A F–H defect pair (F_O–H_i) in theta-Al2O3 (C2/m, #12) (charge -1, spin 1/2, on the O site with 3 Al at a mean 1.83 Å, about C1 symmetry, nucleus: Al with 3 O at 1.76 to 1.80 Å and 1 F at 1.93 Å, with the most spin) was studied in HSE06 hybrid DFT (remark: this charge is never the stable one), where its quadrupole coupling constant C_Q(²⁷Al) equals 11.9 MHz, its η_EFG equals 0.36, its integrated spin magnetization in the atom's Voronoi volume equals 0.332 electrons, its l = 0 projected spin population in the atom's PAW sphere equals 0.071 electrons, its local p-channel spin population (PAW-sphere projection) equals 0.067 electrons and its d-projected spin magnetization within the atom's PAW sphere equals 0.018 electrons.

An Y–Zr defect pair (Y_Al–Zr_Al) in wurtzite AlN (P6_3mc, #186) (charge -1, spin 1, about Cs symmetry, nucleus: Al with 4 N at 1.86 to 1.89 Å, 2.91 Å from the atom with the most spin, mean of 2 alike) was studied in r2SCAN on HSE06 geometries (remark: sensitive to the k-mesh; the sign means little, as η is near 1), where its quadrupole coupling constant C_Q(²⁷Al) equals -3.21 MHz.

Within HSE06 hybrid DFT, an Al–Si defect pair (Al_Hf–Si_Hf) in polar orthorhombic HfO2 (Pca2_1, #29) (charge 0, spin 1/2, about C1 symmetry, nucleus: Al with 5 O at 1.86 to 1.95 Å, part of the defect, 1.95 Å from the atom with the most spin) (remark: a lower, rearranged state exists; the electron may be partly the host's own) is found to have a quadrupole coupling constant C_Q(²⁷Al) of -4.43 MHz, a η_EFG of 0.81, an integrated spin magnetization in the atom's Voronoi volume of -0.010 electrons, a l = 0 projected spin population in the atom's PAW sphere of -0.003 electrons, a local p-channel spin population (PAW-sphere projection) of -0.005 electrons and a d-projected spin magnetization within the atom's PAW sphere of -0.002 electrons.